Calculated properties

According to r2SCAN on HSE06 geometries, the C_O–C_O pair in corundum (aluminum oxide) (charge 0, spin 1, about C1 symmetry, nucleus: Al with 5 O at 1.86 to 2.01 Å and 1 C at 1.98 Å, 1.98 Å from the atom with the most spin, mean of 2 alike) has an e²qQ/h of ²⁷Al of -7.33 MHz and a net spin within the atom's Voronoi cell of 0.066 electrons.
At the r2SCAN on HSE06 geometries level, Ca on Al's site next to Ga on Al's site in wurtzite AlN [P63mc] (charge 0, spin 1/2, about C1 symmetry, nucleus: Al with 4 N at 1.86 to 1.93 Å, 1.93 Å from the atom with the most spin) shows an e²qQ/h of ²⁷Al of 8.32 MHz and a net spin within the atom's Voronoi cell of -0.003 electrons.